Q: What does HSE06 hybrid DFT give for AcO4Ta (No. 62)?
A: The theoretical minimum vertical gap between the valence and conduction bands is 4.99 eV, the crystal density is 8.96 g/cm3 and the decomposition energy ΔE_d (compound minus competing phases) is 8 meV/atom.

Q: What does HSE06 hybrid DFT give for GdB3O6 (gadolinium metaborate) (No. 146)?
A: The theoretical minimum vertical gap between the valence and conduction bands is 6.78 eV.

Task: estimate the r2SCAN meta-GGA result for C3CaO6Ti6 (No. 162).
Answer: total magnetic moment per atom 0.0 μ_B/atom

Q: What does r2SCAN meta-GGA give for BMgO3Rb (No. 12)?
A: The E_f is -2.6 eV per atom.

Task: estimate the DFT (PBEsol) result for PdSnTi2 (No. 225).
Answer: crystal density 7.84 g/cm3, decomposition energy ΔE_d (compound minus competing phases) 146 meV/atom and density of states at the Fermi level 1.54 per eV per atom

Q: What does r2SCAN meta-GGA give for As2BeSi (No. 115)?
A: The r2SCAN electronic dielectric constant is 9.82.

Q: What does r²SCAN+U give for MgO12W4 (No. 1)?
A: The relative mass loss Δm/m_0 for the first O2 release step is 3.4 %.

Task: estimate the r2SCAN meta-GGA result for La3Cu3P4 (R-3m).
Answer: V/N 21 Å³ per atom

Task: estimate the r2SCAN meta-GGA result for Cr2InNbSe8Tl2 (No. 12).
Answer: E_f -0.7 eV per atom

Q: What does r2SCAN meta-GGA give for Au2Ca4Se3 (No. 164)?
A: The crystal density is 5.64 g/cm3, the decomposition energy ΔE_d (compound minus competing phases) is 70 meV/atom and the cohesion energy is 4.26 eV per atom.

Task: estimate the HSE06+D3 result for GaSI (Pca21).
Answer: E_f -0.7 eV per atom

Q: What does r²SCAN+rVV10 give for the (10-14) surface of CsTbS2 (R-3m) (remark: 4f levels left out)?
A: The VBM depth below vacuum is 4.5 eV.

Q: What does r²SCAN+rVV10 give for RbNaTeO3 (P21/c)?
A: The splitting between the lowest and next conduction bands at the conduction band minimum is 0.25 eV, the minimum splitting between the top two valence bands near the VBM is 0.03 eV, the lowest hole effective mass in any crystal direction is 2.01 m_e, the maximum eigenvalue of the hole effective-mass tensor is 3.04 m_e, the depth of the highest opposite-spin valence state below the valence band maximum is 0.00 eV and the energy separation to the next band at the valence band maximum is 0.34 eV.

Q: What does r2SCAN meta-GGA give for the (310) surface of AgMg8Cd7Te16 (P1)?
A: The specific surface energy is 0.3 J/m^2.

Task: estimate the r²SCAN+U+rVV10 result for CuGd2O4Tl (No. 164).
Answer: largest local moment 6.85 μB, saturation magnetisation μ_0M_s 0.00 T and lowest energy among non-FM spin configurations, referenced to FM -5 meV per magnetic atom

Task: estimate the r²SCAN+rVV10 result for MoS35W18 (No. 156) (remark: the magnetic order is undecided).
Answer: total magnetic moment per atom 0.0 μ_B/atom

Task: estimate the r2SCAN meta-GGA result for C4Sc3Ti3 (No. 164) (remark: the magnetic order is undecided).
Answer: total magnetic moment per atom 0.0 μ_B/atom

Q: What does r2SCAN meta-GGA give for Cu4LaPt (No. 216)?
A: The E_f is -0.3 eV per atom.

Q: What does r²SCAN+rVV10 give for the (21-30) surface of GeTe3 (P-3m1)?
A: The specific surface energy is 0.4 J/m^2.

Task: estimate the DFT (PBEsol) result for Ca2Ge3Th3(0001) (No. 193).
Answer: specific surface energy 1.0 J/m^2

Task: estimate the r2SCAN meta-GGA result for MnO2Zn (No. 33).
Answer: V/N 12 Å³ per atom

Task: estimate the r²SCAN+rVV10 result for AlCdF6Li (No. 188).
Answer: V/N 11 Å³ per atom

Task: estimate the r2SCAN meta-GGA result for Y2Fe9Al8 (R-3m).
Answer: E_f -0.3 eV per atom

Q: What does derived from HSE06, and from the study of a defect (r²SCAN, against HSE06's band edges) give for the hydrogen interstitial (H(i)) in K3VO4 (potassium orthovanadate) (No. 62)?
A: The H⁺ formation energy at the hydrogen donor level is 2.01 eV.